Computed values

hydroxylated monoclinic HfO2(001), with 7.6 bridging OH per nm², C atom (bonded to 3 H and N; one of 8 alike) of intact adsorbed Hf(NMe2)4, coverage 0.95 per nm² | PBEsol ΔSCF on r²SCAN+rVV10 geometries (remark: not checked against measurements; at best metastable, as a reacted form is lower) | C 1s binding-energy shift relative to gas-phase Hf(NMe2)4 (C bonded to 3 H and N), averaged over 8 atoms of this kind -0.56 eV
the reaction Ni(CH2CHCH2)(Cp)* + H* → Ni(CH2CHCH2)* + CpH* on Ni-terminated δ-Ni2Si(100) (axes b < a < c) precovered with 7.6 H per nm², 1.05 nm² cell | harmonic transition-state theory on r²SCAN+rVV10//rev-vdW-DF2 (remark: the same calculation in rev-vdW-DF2 missed its lab check on clean surfaces' barriers; the layer rearranges into a higher form than its reference, and a lower one may exist; an adsorbate's ring lies on the surface, and has nearly left its metal; the barrier may be too low, as DFT didn't follow the whole path; DFT didn't follow the whole path; may be too fast, as any rise to the separated fragments isn't counted) | 200 °C forward rate constant per site at unit coverages, log10(k/s⁻¹) 7.7 | 300 °C forward rate constant per site at unit coverages, log10(k/s⁻¹) 8.6 | 400 °C forward rate constant per site at unit coverages, log10(k/s⁻¹) 9.2
otherwise unpassivated InAs(110) surface, reaction C2H5* → H* + C2H4(g) (β-hydride elimination; the group's β H atom goes to a surface As atom that is three or more bonds from its site) at two bonded surface atoms (In-C2H5 and bare As), 1.57 nm² cell | transition-state theory on RPBE//r²SCAN+rVV10 (remark: not checked against measurements) | log10(k/s⁻¹) from the start of the reaction path at 400 °C 3.4 | log10(k/s⁻¹) from the start of the reaction path at 550 °C 5.1 | log10(k/s⁻¹) from the start of the reaction path at 700 °C 6.3
interstitial C near the interface of nitrided SiO2 on the polar faces of 4H-SiC, 0.4 Å into the 4H-SiC from interface 1, the Si face, (0001), of 4H-SiC against nitrided SiO2, bonded to 4 Si at charge +2, bonded to 4 Si at charge -2 | TASK (remark: one site in one model; the defect moves or rebonds away from this site; a charge may be bound only by the small cell; its depth differs with its charge; the same calculation in HSE06 missed its lab check) | effective Hubbard correlation energy U of the defect at charge +1 0.64 eV
bixbyite Y2O3, complex formed by a substitutional fluorine impurity at the oxygen site and a substitutional aluminum impurity at the yttrium site, charge 0, C1 symmetry, local vibrational mode: the highest of 2, mainly a stretch of O-Al | r2SCAN (remark: may lie within the host's longitudinal optical band) | normalized kinetic energy distribution (KED) weight in the mode for a neighboring O atom 1.82 Å away from the defect's Al 0.35 | mode kinetic energy fraction on the defect Al 0.18 | modal KE fraction (nearby O, higher value of 2) 0.15 | normalised kinetic energy distribution (KED) weight of the O atom contributing less to the mode out of 2 nearby 0.03
Al1 As1 [F-43m, No. 216], under a constant hydrostatic tension of 2 GPa, in shear on (111) along [11-2], other stresses relaxed, stress and strain counted from the hydrostatic state | r2SCAN (remark: on a k-mesh that may miss the band edges) | calculated band-gap energy under 38.5% shear deformation 0.00 eV | calculated band-gap energy under 42% shear deformation 0.00 eV | calculated band-gap energy under 45.5% shear deformation 0.00 eV | calculated band-gap energy under 49% shear deformation 0.00 eV | calculated band-gap energy under 52.5% shear deformation 0.00 eV
amorphous Ga2O3, reaction Ga-O + NH3 → Ga-NH2 + H-O of one molecule with one Ga-O bond, at one 1.79 Å bond picked for a low transition state and for a low product, with the attacked Ga bonded to 4 O, and the leaving O to 2 Ga at an angle of 103° to the bond | rev-vdW-DF2 on r²SCAN+rVV10 geometries (remark: barely checked against measurements; a learned potential made the glass; other bonds change too; probably about 0.2 eV too low, to judge by coupled cluster on molecules; the search is unsure in glasses with a metal; the attacked bond doesn't fully break; includes a lasting rearrangement of the glass) | barrier height ΔE‡ relative to the infinitely separated molecule and glass -0.14 eV
amorphous In-Ga oxide (In:Ga = 1:1), O atom (bonded to 2 In and 1 Ga; 2.52 Å from the defect) at an O vacancy holding one H (charge -1; as H on metal; the missing O was bonded to 1 In and 2 Ga; nearest metals Ga at 1.6 Å, Ga at 1.6 Å, In at 2.3 Å, In at 3.4 Å and Ga at 3.6 Å) | LAK on r²SCAN geometries (remark: such values missed their lab check; a learned potential made the glass; metals trap two of the electrons, and in HSE06 such forms are almost never as stable as charge +1) | ¹⁷O quadrupolar coupling constant C_Q 5.23 MHz
W(110) (clean surface), Cl atom (bonded to Al, and to W of the surface; one of 2 alike) of intact adsorbed AlCl3, coverage 0.88 per nm² | PBEsol ΔSCF on r²SCAN+rVV10 geometries (remark: not checked against measurements; at best metastable, as a reacted form is lower) | Cl 2p3/2 binding energy shift relative to Cl bonded to Al in gas-phase AlCl3 (work function of the adsorbate-free surface added) -2.50 eV
reduced-density amorphous InGaZnO4 (ρ = 5.53 g cm⁻³), O atom (neighbours Ga at 1.91 Å (which has 5 O), Zn at 2.01 Å (4 O), Zn at 2.03 Å (4 O), Zn at 2.19 Å (5 O)), defect-free, quenched sample 5, 1 eV broadening, energy scale calibrated to ZnO's measured peak | LAK with a full core hole on r²SCAN geometries (remark: such values missed their lab check; a learned potential made the glass) | 5th peak energy in O K-XANES (of 5 peaks) 547.3 eV
clean GaSb(110), reaction P (adatom) + Sb (top layer) → P (top layer) + Sb (adatom) (incorporation of an adatom), 1.58 nm² cell | r²SCAN+rVV10 | Bader charge on the P atom in the adatom position -0.70 e
rutile GeO2 [P42/mnm], Cr on Ge's site, charge -1, spin 3/2, about D2h symmetry, nucleus: Ge with 6 O at 1.84 to 1.92 Å, 2.86 Å from the atom with the most spin, mean of 2 alike | r²SCAN on HSE06 geometries | e²qQ/h of ⁷³Ge -22.8 MHz | integrated spin magnetization in the atom's Voronoi volume 0.007 electrons
the reaction Ni(tmeda)Cl* + Al(CH3)3Cl* → Ni(tmeda)(CH3)Cl* + Al(CH3)2Cl* on Ni(111), tmeda: tetramethylethylenediamine | r²SCAN+rVV10//rev-vdW-DF2 (remark: this method puts whole depositions too far uphill; a bond is so stretched that an adsorbate may be little more than its pieces; a pose with a barely broken bond is lower) | reaction energy for separately adsorbed reactants and products 0.71 eV
ZrSe2-supported SnSSe layer (S-Sn-Se upward) in AbC CaB registry, sites lettered from the bottom, anions in capitals, strained to a common lattice | HSE06-D3(BJ) on r²SCAN+rVV10 geometries (remark: not checked against measurements; sensitive to the layer spacing, which this method didn't relax) | stacking energy relative to AbC AbC 141.25 meV per unit cell
monoclinic As2Te3, silver interstitial defect | r²SCAN+rVV10 with HSE06 band edges (remark: a lower state may be missing; a further charge may be stable; this method missed its lab check) | most positive stable charge state 1 e | lowest thermodynamically stable charge state 0.00 e
gaseous Ga2(C5H9O2)2(C4H9)4 in the saturated vapor over solid Ga2(C5H9O2)2(C4H9)4 (C5H9O2 has SMILES [O-]CC1CCCO1, C4H9 has SMILES [CH2-]C(C)C), molecular crystal, space group P-1, 1 formula unit per primitive cell, hypothetical packing copied from the Al analogue | PBE0-D4//rev-vdW-DF2 (remark: the same calculation in rev-vdW-DF2 missed its lab check on differences between like compounds; melting and decomposition are ignored; this method overstates metal-organics' vapor pressures, on average over tenfold) | mole fraction at the temperature giving a vapor pressure of 1 Torr 1